DFT results

Formula  Theory  Remark  Distance to the nearest H atom (at the easiest hop's saddle) [Å]  Height above the clean surface's outermost atom (at the easiest hop's saddle) [Å]  Bader charge (at the easiest hop's saddle) [e]  Magnitude of its Hirshfeld spin moment (at the easiest hop's saddle) [μB]
one Ag adatom on a θ-TaN(0001) slab whose next N layer is wholly NH  rev-vdW-DF2  an idealized termination  2.39  1.93  -0.20  0.00
single Mg adatom on Ge(100)-(2×1):H (1 H per Ge dimer atom)  r2SCAN+rVV10  -  2.56  1.33  0.24  0.00